DFT results

When near-interface V_O, amorphous HfO₂ on 1L MoS₂ (2.1 Å into the amorphous HfO2 from interface 1, total charge +1, reaction: H in the O vacancy → the vacancy + H on a nearby anion) is calculated with r2SCAN+rVV10 + harmonic transition-state theory (remark: one path at one site in one model; may include a change elsewhere in the stack; only H's modes are counted; no tunnelling; not checked against measurements), the forward H/D kinetic isotope effect at 125 °C is 1.8 and the forward H/D kinetic isotope effect at 400 °C is 1.6.
When a near-interface Si dangling bond with two O and one Si back-bonds at SiO₂ on Si(110) (1.4 Å into the amorphous SiO2 from interface 1, total charge 0, reaction: Si-F + H2O → Si-OH + HF) is calculated with r2SCAN + harmonic transition-state theory (remark: one path at one site in one model; a route with other bond changes is lower; only H's modes are counted, with one too many at the saddle; no tunnelling; not checked against measurements), the forward H/D kinetic isotope effect at 125 °C is 2.6 and the forward H/D kinetic isotope effect at 400 °C is 1.7.
We ran r2SCAN + harmonic transition-state theory on V_O defect in the interface region of a-HfO₂ on a-In₃GaZn₂O₈ (2.0 Å into the amorphous In3GaZn2O8 from interface 2, total charge 0, reaction: the O vacancy + H2 → 2 H on its cations) (remark: one path at one site in one model; only one step of a longer route, starting from an intermediate; only H's modes are counted; no tunnelling; not checked against measurements) and found that its forward H/D kinetic isotope effect at 125 °C is 3.2, its forward H/D kinetic isotope effect at 400 °C is 2.4, its kinetic isotope effect on the reverse rate constant, kH/kD, at 125 °C is 2.2 and its kinetic isotope effect on the reverse rate constant, kH/kD, at 400 °C is 1.7.
We ran r2SCAN + harmonic transition-state theory on regular Zr-O bonding site near the all-amorphous interface of ZrO₂ on Al₂O₃ (1.3 Å into the amorphous ZrO2 from interface 1, total charge 0, reaction: Zr-O + H2 → Zr-H + H-O) (remark: one path at one site in one model; only H's modes are counted; no tunnelling; not checked against measurements) and found that its forward H/D kinetic isotope effect at 125 °C is 3.0, its forward H/D kinetic isotope effect at 400 °C is 2.3, its kinetic isotope effect on the reverse rate constant, kH/kD, at 125 °C is 3.1 and its kinetic isotope effect on the reverse rate constant, kH/kD, at 400 °C is 2.1.
When an intact Si-O bond near the interface of HfO₂/SiO₂ on Si(110) (1.0 Å into the amorphous SiO2 from interface 1, the upper (110) face of Si against SiO2, total charge 0, reaction: among the atoms of Si-O + H2, a step that breaks H-H and forms O-H and Si-H) is calculated with r2SCAN + harmonic transition-state theory (remark: one path at one site in one model; a more direct path may be much lower; may include a change elsewhere in the stack; the reactants have a lower arrangement; only H's modes are counted, with one too many at the saddle; no tunnelling; not checked against measurements), the forward H/D kinetic isotope effect at 125 °C is 0.7 and the forward H/D kinetic isotope effect at 400 °C is 1.0.
We ran r2SCAN + harmonic transition-state theory on an O vacancy near the interface of SiO2 on the polar faces of GaN (1.1 Å into the amorphous SiO2 from interface 2, the N face, (000-1), of GaN against SiO2, total charge 0, reaction: Si-Si + a free H atom → Si• + H-Si, or a bridge of H) (remark: one path at one site in one model; only H's modes are counted, with one too many at the saddle; no tunnelling; not checked against measurements) and found that its forward H/D kinetic isotope effect at 125 °C is 0.6, its forward H/D kinetic isotope effect at 400 °C is 0.8, its kinetic isotope effect on the reverse rate constant, kH/kD, at 125 °C is 2.0 and its kinetic isotope effect on the reverse rate constant, kH/kD, at 400 °C is 1.4.
When Ge DB with Ge_2O backbonding near the Al₂O₃/Ge(001) interface (0.3 Å into the Ge from interface 2, the lower (001) face of Ge against Al2O3, total charge 0, reaction: Ge-H → H in one of that atom's back bonds) is calculated with r2SCAN + harmonic transition-state theory (remark: one path at one site in one model; only H's modes are counted; no tunnelling; not checked against measurements), the forward H/D kinetic isotope effect at 125 °C is 2.0 and the forward H/D kinetic isotope effect at 400 °C is 1.7.
We ran r2SCAN + harmonic transition-state theory on an intact Si–O bond near the interface between HfO₂ and Si(001) (0.4 Å into the Si from interface 1, the upper (001) face of Si against HfO2, total charge 0, reaction: Si-O + H2O → Si-OH + H-O) (remark: one path at one site in one model; the bonds that change differ from those named; only H's modes are counted, with one too many at the saddle; no tunnelling; not checked against measurements) and found that its forward H/D kinetic isotope effect at 125 °C is 2.2, its forward H/D kinetic isotope effect at 400 °C is 1.6, its kinetic isotope effect on the reverse rate constant, kH/kD, at 125 °C is 1.5 and its kinetic isotope effect on the reverse rate constant, kH/kD, at 400 °C is 1.3.